Q: What does r2SCAN+rVV10 give for SiH3(NiPr2) on a fluorinated rutile SnO2(110) slab with 4.7 terminal and 4.7 bridging F per square nanometre (intact molecule, surface coverage 0.78 nm^-2) (remark: the gap nearly closes, so it's sensitive to the cell and method; at best metastable, as a reacted form is lower in r2SCAN+rVV10)?
A: The d_min(Si_ads-F_surf) is 1.98 angstrom, the largest Si-N bond length change upon adsorption is 0.198 angstrom, the largest Si-H bond length change upon adsorption is -0.019 angstrom and the largest C-N bond length change upon adsorption is -0.016 angstrom.